Formula & Case & Functional & Remark & log₁₀ of the reaction probability per gas-surface collision at 300 °C, without blocking by the layer \\
\hline
reaction Ru(cymene)(chd)* → Ru(chd)* + cymene* on Ru(0001) precovered with 5.7 NH per nm² & 1.59 nm² cell, chd: 1,3-cyclohexadiene, cymene: p-cymene & harmonic transition-state theory on rev-vdW-DF2 & this method missed its lab check on clean surfaces' barriers; the path may rise further; any barrier to entering the layer is left out; only an estimate, as no saddle converged; may be too fast, as any rise to the separated fragments isn't counted & -6.2 \\
HCHO* dissociation to CH$_{2}$* + O* on CO/Mo(110) with 12.5 CO species/nm² & 1.12 nm² cell & harmonic transition-state theory on optB88-vdW//rev-vdW-DF2 & the same calculation in rev-vdW-DF2 missed its lab check on clean surfaces' barriers; any barrier to entering the layer is left out & -5.9 \\
HCHO* → HCO* + H* step on the (111) facet of Ir precovered with 1.9 hfac per nm² & 1.61 nm² cell, hfac: hexafluoroacetylacetonate & harmonic transition-state theory on r²SCAN+rVV10//rev-vdW-DF2 & the same calculation in rev-vdW-DF2 missed its lab check on clean surfaces' barriers; any barrier to entering the layer is left out; the saddle is mainly another motion than the bond's breaking & 0.0 \\